DFT results

Rb2MgZnH6 (rubidium magnesium zinc hydride) (Fm-3m) by DFT-PBE (remark: doubtful: it includes the strain energy of another functional's geometry) -> energy of mixing from RbMgH3 and RbZnH3 in the Pm-3m structure 9.788 meV/atom